Simulation summary

Within r²SCAN on r²SCAN+rVV10 geometries, a surface Mo atom (bonded to 10 Mo, and to 2 O of the adsorbate; 0.1 Å above the adsorbate-free surface's top heavy atom) beside intact adsorbed SO2 on bare Mo(110) (coverage 0.89 per nm²) (remark: at best metastable, as a reacted form is lower) is found to have an atoms-in-molecules (AIM) charge on Mo in the ground state of 0.36 e and a QTAIM charge of Mo in the presence of the core hole, including the hole's charge of -0.05 e.

Vacancy-mediated migration of Mo in NbSi2 [P6222] (Nb-site substitutional–vacancy pair, vacancy also on the Nb site) was studied in r2SCAN, where its Bader charge of Mo in the lowest-energy configuration equals 0.24 e, its μ(Mo) in the lowest-energy state equals 0 μ_B, its relaxation volume in the lowest-energy state equals -8.6 Å^3, its nearest molybdenum-silicon separation in the lowest-energy state equals 2.56 Å and its nearest molybdenum-niobium separation in the lowest-energy state equals 3.23 Å.

The complex formed by a Mo-for-W substitution and a C-for-S substitution in 2H-WS2 (2H polytype, at the measured lattice, charge 0, atom: Mo with 1 C at 2.02 Å and 5 S at 2.41 to 2.43 Å, part of the defect) was studied in r2SCAN, where its QTAIM atomic charge of Mo in the ground state equals 1.30 e.

Within r2SCAN, a Mo-for-Ir substitution in IrAl [Pm-3m] is found to have a Mo Bader charge of -1.86 e, an atomic magnetic moment of molybdenum of 0 μ_B, a relaxation volume of 1.5 Å^3, a nearest Mo–Al separation of 2.56 Å and a nearest Mo–Ir separation of 3.05 Å.

A Mo atom (in F4Mo; bonded to 4 F, and to Ta of the surface) of reacted MoF6 (split into F4Mo (on Ta) and 2 × F (on Ta)) on bare θ-TaN(0001), ending in Ta (adsorbate coverage of 1.12 per nm²) was studied in r²SCAN on r²SCAN+rVV10 geometries (remark: the surface is metastable, as it has a lower form; other products may be lower), where its atoms-in-molecules (AIM) charge on Mo in the ground state equals 1.43 e, its QTAIM charge of Mo in the presence of the core hole, including the hole's charge equals 1.11 e and its change in adsorbate Bader electron population from the ground state to the core-hole state (overestimates electron transfer) equals 1.20.

Within r²SCAN on r²SCAN+rVV10 geometries, a Mo atom (in a molecule with no bond to the surface; bonded to 4 N) of intact adsorbed Mo(NtBu)2(NMe2)2 on α-cristobalite SiO2(101) with 2.4 OSiMe3 and 2.4 OH per nm² (coverage 0.61 per nm²) (remark: one of several forms of this termination) is found to have an atoms-in-molecules (AIM) charge on Mo in the ground state of 2.22 e, a QTAIM charge of Mo in the presence of the core hole, including the hole's charge of 1.87 e and a change in adsorbate Bader electron population from the ground state to the core-hole state (overestimates electron transfer) of 0.06.

Within r2SCAN, an extra Mo atom in amorphous As2Se3 (charge +4, mean over cells' lowest sites) (remark: a learned potential made the glass; the guest binds to a flaw of the glass in some cells) is found to have a q_Bader(Mo) of 1.17 e and a total magnetization of 0.0 μ_B.

A Mo-for-Al substitution in AuAl2 [Fm-3m] was studied in r2SCAN, where its Mo Bader charge equals 0.73 e, its atomic magnetic moment of molybdenum equals 0.86 μ_B, its relaxation volume equals 2.4 Å^3, its nearest Mo–Au separation equals 2.63 Å and its nearest Mo–Al separation equals 2.99 Å.

Within r²SCAN on r²SCAN+rVV10 geometries, a Mo atom (in ClMoO2; bonded to 2 O and Cl, and to O of the surface) of reacted MoO2Cl2 (split into ClMoO2 (on O and Y) and Cl (on Y)) on fluorinated bixbyite Y2O3(111), with 3.1 bridging F per nm² (coverage 0.52 per nm²) (remark: other products may be lower; less sure, as electrons probably drifted into a level that the hole pulls down) is found to have a QTAIM charge of Mo in the presence of the core hole, including the hole's charge of 2.19 e and a change in adsorbate Bader electron population from the ground state to the core-hole state (overestimates electron transfer) of 0.64.